B10H10Li2 (No. 181)
functional: DFT-r2SCAN
calculated bandgap: 5.32 eV

Br6CrMg2 (No. 12)
functional: r²SCAN+U+rVV10
in-plane electron effective mass: 12 m_0
density of states effective mass for electrons: 9.1 m_0
300 K effective density of conduction-band states NC: 6.9e+20 cm^-3
CB1–CB2 separation within the CBM spin channel: 1.94 eV
valence-band hole effective mass: 3.0 m_0
effective hole mass in the layer plane: 2.0 m_0

CoNi3 (I4/mmm)
functional: DFT-r2SCAN
site-resolved magnetic moment (Co): 1.97 μ_B
observed: CoNi3 (Fm-3m): ordered moment 1.9 μB (for Co, neutron diffraction)

BHf2InZr (No. 123)
functional: DFT-r2SCAN
unscreened Drude plasma frequency ħω_p: 3.58 eV
lowest plasmon energy ħω_pl: 0.74 eV
transparency bandwidth above the plasmon resonance: 0.04 eV
solar absorptance of an opaque sample: 53 %
luminous transmittance T_lum for a 10 nm thin film: 21 %
width of the hyperbolic frequency range: 0.00 eV

Ga2IrRu (No. 225)
functional: DFT-r2SCAN
shear modulus G: 112 GPa
elastic modulus (E): 292 GPa
Poisson's ratio (μ): 0.30
theoretical density: 13.2 g/cc
bulk modulus under hydrostatic loading: 240 GPa
universal anisotropy factor AU: 0.01

Cs2HgI2F2 (I4/mmm)
functional: r²SCAN+rVV10
occupation n_2p per F atom: 5.8
F 2p-band center vs. VBM (occupied states): -1.81 eV

Mg4NiBi (C2/c)
functional: DFT-r2SCAN
DOS at the Fermi level (SOC included): 0.36 per eV per atom

YTeCl (Pmmn)
functional: r²SCAN+rVV10
calculated lowest direct energy gap with spin–orbit effects: 1.70 eV